Computed values

Within ωB97M-V/SMD//B3LYP-D4 with no outer waters, [Si(C₄H₄O₅)(OH)₂(H₂O)](aq) (trigonal bipyramidal, singlet, ligand bound by 1 alcohol O and 1 carboxyl O, protonated at carboxyl O; ligand, in any protonation state: L-malate) is found to have a partial charge on Si from IAO population analysis of 1.89 e, an intrinsic atomic orbital charge on the L-malate ligand of -1.14 e, an IAO charge per coordinated OH group (avg.) of -0.49 e, an IAO fragment charge of coordinated H2O of 0.22 e and a charge of the most positive hydrogen atom in the intrinsic atomic orbital basis of 0.451 e.